First-principles data

With DFT-r2SCAN, we obtain for ZnSc4Hf(AsO4)6 (space group Imm2) a modulus of elasticity in shear of 73 GPa and a modulus of elasticity in tension of 190 GPa.

With DFT-HSE06, we obtain for La6WO12 (space group R-3) a calculated Eg^dir of 4.60 eV.

Calculations on ThCu2Zn9 (space group I4_1/amd) with DFT-r2SCAN yield a theoretical density of 8.74 g/cc, an energy relative to the most stable decomposition products of -25 meV/atom, an E_coh of 2.51 eV atom⁻¹ and an electronic density of states at the Fermi level N(EF) of 0.19 per eV per atom.

Calculations on the (010) surface of CoAu4Al4 (space group Cmmm) (no spin) with DFT-r2SCAN yield a surface energy of 0.99 J/m^2.

Calculations on the (0 1 0) surface of MoIn31Sn16SbTe15 (space group P1) with r²SCAN+rVV10 (remark: may be polar) yield a surface energy of 0.63 J/m^2.

Calculations on Zr5Ge2 (space group C2/c) with DFT-r2SCAN yield a modulus of elasticity in shear of 46 GPa and a modulus of elasticity in tension of 122 GPa.

With DFT-r2SCAN, we obtain for NbPd2 (space group Immm) a modulus of elasticity in shear of 80 GPa and a modulus of elasticity in tension of 214 GPa.

Calculations on the (10-12) surface of Mg5Hg3 (space group P6_3/mcm) with DFT-r2SCAN yield a surface energy of 0.63 J/m^2.